1. cubic TiW3(110) slab in Fm-3m, No. 225, 11.1 Å film: DFT (LDA) vacuum work function 4.93 eV
2. monoclinic LaMoO4(010) slab in C2/c, No. 15, 5.7 Å film: PBEsol+DMFT calculated band gap Eg 0.48 eV
3. monoclinic Rb2VSe5 in C2, No. 5: DFT (r2SCAN) (remark: not the ground state) mean atomic volume 33.3 A^3/atom
4. tetragonal Cd4HgTe5 in I-4m2, No. 119, neutral Cd monovacancy (V(Cd)) (site 2 of 2), 30-atom cell, from the pure elements: hybrid DFT (HSE06) (remark: doubtful: it includes the strain energy of another functional's geometry) defect formation enthalpy ΔHf 3.43 eV